crystal & system & method & remark & result \\
\hline
W(110)-(2×1) with 0.5 ML of O in threefold hollow sites & Ru atom (in O2Ru; bonded to 2 O, and to 3 W of the surface) of reacted RuO4 (split into O2Ru (on W) and 2 × O (on W)), surface coverage 0.88 nm⁻² & RPBE ΔSCF on r²SCAN+rVV10 geometries & not checked against measurements; other products may be lower; less sure for a transition metal in a compound & XPS chemical shift of Ru 3d5/2 vs. Ru bonded to 4 O in RuO4(g) (adsorbate-free surface work function added) -10.88 eV \\
Pt(111), with a quarter layer of O in fcc hollows (2×2) & Ru atom (in C8H10O2Ru; bonded to 6 C, and to O of the surface) of the adsorbed product of the step Ru(dmbd)(CO)3 → Ru(dmbd)(CO)2* + CO* (dmbd = 2,3-dimethylbutadiene), coverage 0.94 per nm² & RPBE ΔSCF on r²SCAN+rVV10 geometries & not checked against measurements; the program warned about the relaxation's electronic state; the product may have lower forms; less sure for a transition metal in a compound & core-level Ru 3d5/2 binding-energy shift (relative to Ru bonded to 7 C in gaseous Ru(dmbd)(CO)3, after adding the adsorbate-free surface's work function) -1.13 eV \\